{"formula": "a Si vacancy with added H near the interface of Si4O5N2 on Si(001)", "case": "1.0 Å into the Si from interface 1", "xc": "r²SCAN", "remark": "one site in one model; the defect moves or rebonds away from this site; the same calculation in HSE06 missed its lab check", "Fermi energy relative to the Si VBM at which charge states 0 and -1 are equally stable [eV]": 0.76}